Sb-doped 4H-SiC (P6₃mc, 3.0×10²¹ cm⁻³, 6.25% of C sites substituted), neutral impurity under periodic boundary conditions, hexagonal-layer site surrounded by 4 Si, site-symmetry group 3m, cell held at the undoped r2SCAN lattice, without spin-orbit coupling
functional: HSE06 on r²SCAN geometries
remark: not checked against measurements; another form is close in energy, and other methods may prefer it; the valence band edge is ill-defined
calculated mean energy of the second-lowest minority-spin Sb p level in the gap (above the valence band edge): 1.42 eV
calculated bottom of the second-lowest minority-spin Sb p level in the gap (above the valence band edge): 1.41 eV
calculated top of the second-lowest minority-spin Sb p level in the gap (above the valence band edge): 1.46 eV
filling of the second-lowest minority-spin Sb p level in the gap: 100 %
share on Sb of the second-lowest minority-spin Sb p level in the gap: 46 %